First-principles data

Within HSE06 hybrid DFT, Nb on Ga's site in CuAu-ordered GaAlAs2 (P-4m2) (an ordered alloy, with the pure elements as reservoirs) (remark: a hybrid suits this metal reservoir poorly; not checked against measurements) is found to have a defect formation energy with EF halfway between the VBM and CBM of 1.77 eV, a preferred defect charge q with the electron chemical potential at mid-gap of 0.00 e, a formation energy at the VBM for charge state +1 of 1.26 eV and a formation energy at the VBM for charge state 0 of 1.77 eV.
Within HSE06-D3(BJ)//r2SCAN+rVV10 with a ωB97M-V cluster correction, the etch step (*Si)(*SiH)2Si• + COF2(g) → (*Si)(*SiH)2SiF + COF(g) (the dangling bond taking F from COF2) on hydrogen-terminated silicon (110) with one Si-H bond per top-layer atom (1.25 nm² surface cell) (remark: r2SCAN+rVV10 missed its lab check on barriers; semilocal DFT tends to lower or remove radicals' barriers) is found to have an activation energy from the adsorbed state of 1.50 eV, a transition-state energy minus the sum of the isolated reactant energies of 1.33 eV, a reverse barrier height measured from the adsorbed product state of 2.01 eV and an overall barrier height (greatest energy of any state above any preceding one, desorption steps included) of 1.50 eV.
A Sr–Y defect pair (Sr_Hf–Y_Hf) in ferroelectric orthorhombic hafnia (0 charge state, S = 1/2, symmetry close to C1) was studied in PBEsol on HSE06 geometries (remark: a lower, rearranged state exists; the electron may be partly the host's own), where its net unpaired spin on all hafnium atoms combined equals -0.03 electrons, its net unpaired spin on all oxygen atoms combined equals 1.03 electrons, its net unpaired spin on all strontium atoms combined equals 0.00 electrons and its net unpaired spin on all yttrium atoms combined equals 0.00 electrons.
Within HSE06 hybrid DFT, a Ga-on-Zr substitution (Ga_Zr) in monoclinic zirconium dioxide (P21/c) (charge +1, spin 1, about C1 symmetry, nucleus: Zr with 7 O at 2.06 to 2.27 Å, 3.72 Å from the atom with the most spin) (remark: a lower, rearranged state exists; the sign means little, as η is near 1) is found to have a quadrupolar coupling constant of ⁹¹Zr of 37.1 MHz and a nuclear quadrupole coupling asymmetry η of 0.95.
interstitial O in amorphous In-Ga-Zn oxide (In:Ga:Zn = 2:3:1) (mean over sites) was studied in HISS + transition-state theory with r2SCAN prefactors (remark: a learned potential made the glass; not checked against measurements; it may sooner change its charge at some sites; a lower hop is often missed), where its log10(rate/s⁻¹) of the lowest-barrier onward hop of the spare oxide ion, q = -2, T = 100 °C equals 0.6, its log10(rate/s⁻¹) of the lowest-barrier onward hop of the spare oxide ion, q = -2, T = 250 °C equals 4.1 and its log10(rate/s⁻¹) of the lowest-barrier onward hop of the spare oxide ion, q = -2, T = 400 °C equals 6.1.
The removal of one surface atom as H2O(g) on fluorinated anatase TiO2(101), with 5.2 terminal F and 5.2 bridging F per nm², after adsorbing 6.9 HF per nm² (1.16 nm² surface cell) was studied in r2SCAN+rVV10 (remark: not checked against measurements; a rebuilt layer, which a real surface needn't reach; an upper bound), where its removal energy at the easiest site found, with any ligands taken from the surface equals 1.29 eV.
Within DFT (PBEsol), the band of the C-H stretch of CH2 bonded to two C (the lower in wavenumber of 2 such; one mode per cell) at the reacting site after the step Ru(chd)(CO)3 → Ru(chd)(CO)2* + CO (chd = 1,3-cyclohexadiene) on hydroxylated α-Al2O3(0001) surface with 15.3 bridging OH groups per nm² (cell area 1.4 nm²) (remark: such values missed their lab check in r2SCAN+rVV10; the product may have lower forms) is found to have an ω_harm of 2925 cm⁻¹.
A Cr-on-Ta substitution (Cr_Ta) in Ta4N3 (I4/mmm) (rocksalt superstructure with ordered vacancies, minimum over the inequivalent sites) was studied in RPBE on r2SCAN geometries (remark: not checked against measurements), where its dissolution energy of Cr with elemental bulk Cr and Ta as reference states equals 1.07 eV.
the reaction Hf(CH3O)(MeCp)2(CH3)* → Hf(CH3O)(MeCp)2* + CH3* on Hf/N-terminated HfN(100) was studied in harmonic transition-state theory on r2SCAN+rVV10//rev-vdW-DF2 (remark: the same calculation in rev-vdW-DF2 missed its lab check on barriers; DFT didn't follow the whole path), where its log10(kf/s⁻¹) at 200 °C equals 3.7, its log10(kf/s⁻¹) at 300 °C equals 5.2, its log10(kf/s⁻¹) at 400 °C equals 6.2, its 300 °C reverse rate constant per site at unit coverages, log10(k/s⁻¹) equals 2.8 and its reactive sticking coefficient at 300 °C (log10) equals 0.0.
the aqueous Si-N bond-breaking etch reaction between two HF molecules and the Si(NH2)F2-N(SiH3)2 cluster model of SiN_x (with 3 extra water molecules treated explicitly, 1 mol L⁻¹ preassembled etchant, via an associative pathway) was studied in ωB97M-V/SMD//B3LYP-D4 (remark: this method missed its lab check; no saddle was found, so a constrained structure stands in for it), where its electronic energy of the Si–F bond-forming first transition state with respect to the separated reactants equals -20.8 kJ/mol.
Within LAK on r2SCAN geometries, a Zn atom (neighbours O at 1.93, 1.93 and 2.06 Å; H at 1.74 Å; nearest metal Zn at 2.76 Å; 1.74 Å from the defect) at interstitial H (charge -1; as H on metal; nearest metals Zn at 1.7 Å, Zn at 1.8 Å, Zn at 2.3 Å, Zn at 2.4 Å and Zn at 2.7 Å) in amorphous Ga-Zn oxide (Ga:Zn = 1:1) (remark: such values missed their lab check; a learned potential made the glass; usually not the lowest form at this charge; includes a lasting rearrangement of the glass) is found to have a C_Q(⁶⁷Zn) of -25.3 MHz and an asymmetry parameter of the nuclear quadrupole interaction of 0.43.
One N2 molecule in InGaZnO4 (amorphous) (most stable site in a single supercell, center 2.47 Å from the nearest unperturbed host atom, shortest guest–host distance d(N–Zn) = 2.47 Å) was studied in r2SCAN on r2SCAN+rVV10 geometries (remark: not checked against measurements; a learned potential made the glass), where its ΔE_sol (free gas → dissolved state, negative if exothermic) equals 0.77 eV.